compound	space group	theory	result
tetragonal PdGaAl	I4mm	DFT (r2SCAN)	dNN(Ga–Al) 2.61 Å; dNN(Pd–Ga) 2.68 Å
Rb3UF8	I4/mmm	r2SCAN+U	dNN(U–F) 2.20 Å; dNN(Rb–F) 2.83 Å
triclinic C6H4AgN3O3	P-1	r2SCAN+rVV10	dNN(N–H) 1.01 Å; dNN(C–H) 1.08 Å; dNN(C–O) 1.24 Å; dNN(C–N) 1.33 Å; dNN(Ag–O) 2.22 Å
tetragonal Ba2Au3Ga4Sn	P-4m2	DFT (r2SCAN)	dNN(Au–Ga) 2.63 Å; dNN(Ga–Sn) 2.80 Å; dNN(Ba–Ga) 3.49 Å